Calculated properties

rhombohedral NaLuO2 (space group R-3m, No. 166) by r²SCAN+rVV10 => E_form -3.11 eV atom⁻¹
orthorhombic Ba8Sr23RhO32 (space group Pmmm, No. 47) by PBE0 => E_form -2.61 eV atom⁻¹
tetragonal ThMn2Ge2 (space group I4/mmm, No. 139) by DFT (r2SCAN) => E_form -0.60 eV atom⁻¹
orthorhombic Sr2ScO3 (space group Immm, No. 71) by DFT (r2SCAN) => E_form -2.91 eV atom⁻¹
tetragonal Ti2FeIrSb2 (space group I-42d, No. 122) by DFT (r2SCAN) => E_form -0.63 eV atom⁻¹
orthorhombic AgSc7Hf16N16 (space group Fmmm, No. 69) by DFT (PBEsol) => E_form -1.48 eV atom⁻¹
MnSn4 (space group I4/mmm) by DFT (r2SCAN) => E_form 0.05 eV atom⁻¹
tetragonal WMo2O6 (space group P4_2/mnm, No. 136) by DFT (r2SCAN) => E_form -2.05 eV atom⁻¹
tetragonal YCu4Ge2 (space group P4_2/mnm, No. 136) by DFT (r2SCAN) => E_form -0.35 eV atom⁻¹
tetragonal CsK3Li12Si4O16 (space group I4/m, No. 87) by DFT (r2SCAN) => E_form -2.48 eV atom⁻¹
trigonal Pb2Bi2Te5 (space group P-3m1, No. 164) by HSE06+D3 => E_form -0.33 eV atom⁻¹ [lab value: formation enthalpy = -225 kJ/mol]
Hg3ZnTe4 (space group I-42m) by r²SCANh => E_form -0.33 eV atom⁻¹